{"formula": "Mo(110) (clean surface)", "case": "surface Mo atom (bonded to H and 10 Mo, and to S of the adsorbate; 0.1 Å above the adsorbate-free surface's top heavy atom) beside the adsorbed product of the step EtSH → SEt* + H* (EtSH dissociates at a bond to H), coverage 0.89 per nm²", "xc": "PBEsol ΔSCF on r²SCAN+rVV10 geometries", "remark": "its lab check passed, but had no case like this; the product may have lower forms", "binding energy of the Mo 3d5/2 photoemission line (zero at the Fermi level, calibrated using one measured line) [eV]": 227.80, "Mo 3d5/2 binding energy shift relative to the substrate peak [eV]": -0.10}